Calculated properties

With LDA on rescaled PBEsol geometries, we obtain for the type-B ledge (close-packed, with a triangular microfacet as its riser) on the (111)-oriented surface of Co [Fm3̄m] (obtained from the unreconstructed stepped (775) surface with single-layer steps and 13.4 Å terraces) (remark: such dipoles came out smaller than the few measured ones) a step dipole moment per period (positive if it lowers the work function) of 0.208 D.